GeSi3 (space group P-4m2), Mn on Si's site, an ordered alloy, on the 2g site with 2 Si + 2 Ge neighbours at a mean 2.38 Å | r²SCAN with HSE06 band edges (remark: such peaks were too low in GaN; this method missed its lab check on levels) | emission peak energy for radiative hole capture in charge state -1: 0.52 eV
zincblende ZnSe (space group F-43m), Si at an interstitial site | r²SCAN with HSE06 band edges (remark: a lower state may be missing; a charge may not be stable; such peaks were too low in GaN) | emission peak energy for radiative hole capture in charge state +1: 0.65 eV
fluorite CaF2, N at an interstitial site | r²SCAN with HSE06 band edges (remark: a lower state may be missing; such peaks were too low in GaN) | emission peak energy for radiative hole capture in charge state -1: 3.26 eV
Pb2ZrTiO6 (space group R3m), substitutional F impurity at the O site, on the 9b site with 1 Ti + 1 Zr neighbours at a mean 2.05 Å | r²SCAN with HSE06 band edges + a polaron self-interaction correction (remark: such peaks were too low in GaN; this method missed its lab check on levels) | emission peak energy for radiative hole capture in charge state 0: 2.45 eV
antimonselite (Sb2Se3), substitutional H impurity at the Se site, on the 4c site with 3 Sb neighbours at a mean 2.87 Å | r²SCAN+rVV10 with HSE06 band edges (remark: such peaks were too low in GaN; this method missed its lab check on levels) | emission peak energy for radiative hole capture in charge state -1: 0.39 eV
CuAu-ordered Ga0.5Al0.5As, substitutional Ba impurity at the Ga site, an ordered alloy | r²SCAN with HSE06 band edges (remark: such peaks were too low in GaN; this method missed its lab check on levels) | emission peak energy for radiative electron capture in charge state 0: 0.86 eV
cubic diamond (C), Re on a lattice site | r²SCAN with HSE06 band edges (remark: not converged with the cell's size; such peaks were too low in GaN) | emission peak energy for radiative hole capture in charge state -1: 3.24 eV
ferroelectric orthorhombic HfO2, substitutional S impurity at the O site, on the 4a site with 3 Hf + 1 O neighbours at a mean 2.21 Å | r²SCAN with HSE06 band edges (remark: such peaks were too low in GaN) | emission peak energy for radiative electron capture in charge state +2: 1.15 eV
h-BN, substitutional H impurity at the N site | r²SCAN+rVV10 with HSE06 band edges (remark: such peaks were too low in GaN) | emission peak energy for radiative electron capture in charge state +2: 2.22 eV
wurtzite GaN (space group P63mc), substitutional Ce impurity at the Ga site | r²SCAN with HSE06 band edges (remark: such peaks were too low in GaN; not checked against measurements) | emission peak energy for radiative hole capture in charge state 0: 1.90 eV
bixbyite In2O3 (space group Ia-3), substitutional Ba impurity at the In site, on the 8a site with 6 O neighbours at a mean 2.18 Å | r²SCAN with HSE06 band edges + a polaron self-interaction correction (remark: such peaks were too low in GaN; this method missed its lab check on levels) | emission peak energy for radiative electron capture in charge state 0: 0.75 eV
alpha-Ga2O3 (space group R-3c), Na on Ga's site | r²SCAN with HSE06 band edges + a polaron self-interaction correction (remark: such peaks were too low in GaN) | emission peak energy for radiative electron capture in charge state -1: 1.68 eV